Formula  Case  Theory  Remark  Result
oxygen-vacancy–hydrogen complex near the interface of an amorphous Al2O3 film on amorphous InGaZn4O7  2.2 Å from interface 1 on the amorphous InGaZn4O7 side  DFT-r2SCAN  one site in one model; the glass itself may hold the carrier; the passivant doesn't stay bonded at the defect; includes a wider rearrangement of the stack; its depth differs with its charge; the same calculation in HSE06 missed its lab check  transition level above valence band of amorphous InGaZn4O7 (+3/+1) 0.84 eV
V_O with 2 added H near the a-HfO2/a-InGaZn4O7 interface  5.4 Å from interface 1 on the amorphous HfO2 side  DFT-r2SCAN  one site in one model; one charge is only metastable; the passivant doesn't stay bonded at the defect; the defect moves or rebonds away from this site; the same calculation in HSE06 missed its lab check  transition level above valence band of amorphous InGaZn4O7 (+4/+2) 2.10 eV